{"compound": "In2GeS4", "space_group": "Pnma", "method": "HSE06 + spin-orbit coupling", "intrinsic carrier concentration at 600 K [cm⁻³]": 1.1e+14}
{"compound": "K3BAs2", "space_group": "C2/c", "method": "HSE06 + spin-orbit coupling", "intrinsic carrier concentration at 900 K [cm⁻³]": 4e+14}
{"compound": "Y3NTe3", "space_group": "P2_1/c", "method": "r2SCAN + spin-orbit coupling", "intrinsic carrier concentration at 600 K [cm⁻³]": 2.5e+14}
{"compound": "cesium lead bromide", "space_group": "P4/mbm", "method": "HSE06 + spin-orbit coupling", "intrinsic carrier concentration at 600 K [cm⁻³]": 1.6e+13}
{"compound": "Mg2Ga2Se5", "space_group": "P-3m1", "method": "HSE06 + spin-orbit coupling", "intrinsic carrier concentration at 600 K [cm⁻³]": 1.3e+14}
{"compound": "GaSe", "space_group": "P-6m2", "method": "r2SCAN + spin-orbit coupling", "intrinsic carrier concentration at 600 K [cm⁻³]": 3.6e+13}
{"compound": "strontium indium phosphide (Sr3In2P4)", "space_group": "Pnnm", "method": "HSE06 + spin-orbit coupling", "intrinsic carrier concentration at 600 K [cm⁻³]": 5.5e+13}
{"compound": "titanium niobium oxide", "space_group": "Cm", "method": "r2SCAN + spin-orbit coupling", "remark": "The holes are so heavy that they may hop rather than move in bands, which the calculation assumes", "intrinsic carrier concentration at 900 K [cm⁻³]": 3e+15}
{"compound": "barium copper scandium selenide (BaCuScSe3)", "space_group": "Cmcm", "method": "HSE06 + spin-orbit coupling", "intrinsic carrier concentration at 600 K [cm⁻³]": 6.2e+13}
{"compound": "tetragonal palladium oxide", "method": "HSE06 + spin-orbit coupling", "intrinsic carrier concentration at 600 K [cm⁻³]": 2.9e+16, "intrinsic carrier concentration at 900 K [cm⁻³]": 9e+17}
{"compound": "barium strontium bismuth oxide (BaSr3Bi2O)", "space_group": "I4mm", "method": "HSE06 + spin-orbit coupling", "intrinsic carrier concentration at room temperature [cm⁻³]": 9.5e+12}
{"compound": "3R-calcium disilicide", "space_group": "R-3m", "method": "HSE06 + spin-orbit coupling", "intrinsic carrier concentration at room temperature [cm⁻³]": 4.8e+20, "intrinsic carrier concentration at 600 K [cm⁻³]": 5.1e+20, "intrinsic carrier concentration at 900 K [cm⁻³]": 5.6e+20}
{"compound": "anti-Ruddlesden-Popper Sr4Sb2O", "space_group": "I4/mmm", "method": "HSE06 + spin-orbit coupling", "intrinsic carrier concentration at 600 K [cm⁻³]": 4.6e+13}
{"compound": "barium strontium magnesium phosphide (BaSrMgP2)", "space_group": "Cmc2_1", "method": "r2SCAN + spin-orbit coupling", "intrinsic carrier concentration at 600 K [cm⁻³]": 1.4e+14}
{"compound": "AgCuCdSnSe4", "space_group": "I-4", "method": "HSE06 + spin-orbit coupling", "intrinsic carrier concentration at room temperature [cm⁻³]": 5.2e+13, "intrinsic carrier concentration at 900 K [cm⁻³]": 6.5e+17}
{"compound": "AsTeSe2", "space_group": "P1", "method": "HSE06 + spin-orbit coupling", "intrinsic carrier concentration at 600 K [cm⁻³]": 2.1e+14}
{"compound": "BiInO3", "space_group": "Pcca", "method": "r2SCAN + spin-orbit coupling", "intrinsic carrier concentration at 900 K [cm⁻³]": 2.8e+15}
{"compound": "BiCuP2Se6", "space_group": "R-3", "method": "r2SCAN + spin-orbit coupling", "remark": "The undoped crystal's own electrons and holes change the coefficient by 10 μV/K or more up to 10¹⁸ per cm³ at 900 K, and the second set's often at heavier doping and lower temperature too. Those values hang on the gap, and on giving electrons and holes the same relaxation time. r2SCAN usually makes a gap too narrow", "intrinsic carrier concentration at 600 K [cm⁻³]": 1.2e+15}
{"compound": "barium palladium telluride (BaPdTe)", "space_group": "I4_1md", "method": "r2SCAN + spin-orbit coupling", "remark": "The undoped crystal's own electrons and holes change the coefficient by 10 μV/K or more up to 10¹⁸ per cm³ at 600 K and up to 10¹⁹ at 900 K, and the second set's often at heavier doping and lower temperature too. Those values hang on the gap, and on giving electrons and holes the same relaxation time. r2SCAN usually makes a gap too narrow. HSE06 gives these bands a gap of 1.08 eV", "intrinsic carrier concentration at room temperature [cm⁻³]": 1.4e+14}
{"compound": "silver copper gallium oxide (AgCuGa2O4)", "space_group": "P-6m2", "method": "r2SCAN + spin-orbit coupling", "remark": "The undoped crystal's own electrons and holes change the coefficient by 10 μV/K or more up to 10¹⁹ per cm³ at 600 K and up to 10²⁰ at 900 K, and the second set's often at heavier doping and lower temperature too. Those values, of which some even have their sign reversed, hang on the gap, and on giving electrons and holes the same relaxation time. r2SCAN usually makes a gap too narrow. HSE06 gives these bands a gap of 1.64 eV", "intrinsic carrier concentration at room temperature [cm⁻³]": 7.6e+14}
{"compound": "lithium uranate", "space_group": "Pnma", "method": "r2SCAN + spin-orbit coupling", "intrinsic carrier concentration at 900 K [cm⁻³]": 1.9e+16}
{"compound": "La3SbS6", "space_group": "Cmc21", "method": "HSE06 + spin-orbit coupling", "intrinsic carrier concentration at 900 K [cm⁻³]": 2.3e+15}
{"compound": "hafnium disulfide", "space_group": "P6_3/mmc", "method": "r2SCAN + spin-orbit coupling", "remark": "The undoped crystal's own electrons and holes change the coefficient by 10 μV/K or more up to 10¹⁸ per cm³ at 900 K, and the second set's often at heavier doping and lower temperature too. Those values hang on the gap, and on giving electrons and holes the same relaxation time. r2SCAN usually makes a gap too narrow. HSE06 gives these bands a gap of 1.82 eV", "intrinsic carrier concentration at 600 K [cm⁻³]": 4.5e+14}
{"compound": "Sr5Bi2OS", "space_group": "P4/mmm", "method": "r2SCAN + spin-orbit coupling", "remark": "The undoped crystal's own electrons and holes change the coefficient by 10 μV/K or more up to 10¹⁸ per cm³ at 900 K, and the second set's often at heavier doping and lower temperature too. Those values hang on the gap, and on giving electrons and holes the same relaxation time. r2SCAN usually makes a gap too narrow. HSE06 gives these bands a gap of 0.90 eV", "intrinsic carrier concentration at room temperature [cm⁻³]": 4.1e+12}